the reaction Ru(OH)F4* → RuF4* + OH* on Ru(0001) by rev-vdW-DF2 → length of the breaking Ru-O bond in the transition state 2.58 Å, magnitude of the TS imaginary frequency with the slab atoms held fixed 97 cm-1, total net Bader charge of the adsorbed species in the TS geometry -1.55 e, ΔE_ZPE‡ for the forward reaction -0.06 eV